DFT results

At the r²SCAN level, V₆IrGe (Pm-3) shows a density of states within about 0.2 eV of the Fermi level of 0.959 states/eV per atom.
At the LDA level, La₂Sc₃P₄As (Imm2) ((010) biaxial strain, ε = +1.6%) shows a density of states within about 0.2 eV of the Fermi level of 0.132 states/eV per atom.
According to LDA, Zr2Ni2Sn (Cmmm) (+1.5% biaxial strain in the (010) plane) has a density of states within about 0.2 eV of the Fermi level of 0.655 states/eV per atom, an energy relative to the unstrained cell of 5.724 meV/atom and a mean in-plane stress, positive in tension of 3.378 GPa.
According to GGA-PBEsol, CuAu₅ (Cmmm) has a density of states within about 0.2 eV of the Fermi level of 0.267 states/eV per atom.
According to HSE, Ni₂Si₃ (P6₃/mmc) has a density of states within about 0.2 eV of the Fermi level of 0.212 states/eV per atom.
According to optPBE-vdW, Ti₂MoGe₂Si₄ (C222) has a density of states within about 0.2 eV of the Fermi level of 0.324 states/eV per atom.
According to HSE, Ag2ZnSn (Cmmm) (remark: doubtful: it relaxed to a cell whose proportions differ from the given one's by over 8%) has a density of states within about 0.2 eV of the Fermi level of 0.226 states/eV per atom and a mean Fermi velocity of 11.84 10⁵ m/s.
At the HSE level, V₅Ge (Cmmm) shows a density of states within about 0.2 eV of the Fermi level of 0.513 states/eV per atom, a shear modulus (Hill average) of 83.49 GPa, a Young's modulus (Hill average) of 220.9 GPa, a Poisson's ratio (Hill average) of 0.323, a longitudinal speed of sound in a polycrystal of 6.805 km/s and a transverse speed of sound in a polycrystal of 3.479 km/s.
At the LDA level, H₂Cl₃ (Fdd2) shows a density of states within about 0.2 eV of the Fermi level of 0.461 states/eV per atom.
At the LAK level, Heusler TiPd₂Sn (Fm-3m) shows a density of states within about 0.2 eV of the Fermi level of 0.583 states/eV per atom and a mean Fermi velocity of 3.610 10⁵ m/s.
According to HSE, Mo₂Ru₃Al₂Rh (Amm2) has a density of states within about 0.2 eV of the Fermi level of 0.371 states/eV per atom.
According to rev-vdW-DF2, VPd (Pmma) has a density of states within about 0.2 eV of the Fermi level of 1.254 states/eV per atom and a mean Fermi velocity of 2.734 10⁵ m/s.
According to GGA-PBEsol, SrMgInAl₂ (Imm2) has a density of states within about 0.2 eV of the Fermi level of 0.267 states/eV per atom, a shear modulus (Hill average) of 34.06 GPa, a Young's modulus (Hill average) of 82.75 GPa, a Drude plasma energy (mean over directions) of 4.140 eV, a resistivity times mean free path, ρλ (mean over directions) of 22.35 10⁻¹⁶ Ω m² and a Poisson's ratio (Hill average) of 0.215.
According to r²SCAN, BaCuAs (P6₃/mmc) has a density of states within about 0.2 eV of the Fermi level of 0.069 states/eV per atom.
According to r²SCAN+SOC, TaNbAl (I4mm) has a density of states within about 0.2 eV of the Fermi level of 0.980 states/eV per atom and a mean Fermi velocity of 2.810 10⁵ m/s.
At the HSE level, Ta2Al (Cmcm) shows a density of states within about 0.2 eV of the Fermi level of 0.483 states/eV per atom.